First-principles data

Calculations on the yttrium scandium aluminum carbide Y2ScAlC (P4/mmm, tetragonal) with r2SCAN (remark: metallic, and in good metals electrons carry most of the heat) yield a B/G of 1.21, a longitudinal speed of sound of 6.85 km/s, a shear-wave speed cs of 4.30 km/s, an average sound speed v_avg of 4.73 km/s, a Debye temperature θD of 505 K and an amorphous limit of the lattice thermal conductivity of 1.1 W/(m K).